Computed values

compound	symmetry	functional	theoretical band gap [eV]
monoclinic barium strontium tungsten oxide (Ba2SrWO6)	C2/m	DD-RSH-CAM	5.65
cubic scandium zirconium silicide (ScZrSi4)	F-43m	LDA	0.00